* MgZn3S2Se2 [P3m1, trigonal], -2.25% [0001] uniaxial strain: HSE06 calculated band gap 2.68 eV